First-principles data

When a single Pd adatom on a pseudomorphic monolayer Pd film on Cu(100) is calculated with DFT (PBEsol) (remark: the same calculation in r2SCAN+rVV10 missed its lab check on metal adatoms; the adatom is partly embedded, or the surface buckles under it; the added element's arrangement is assumed), the adsorption energy from the free atom (negative if bound) is -3.612 eV.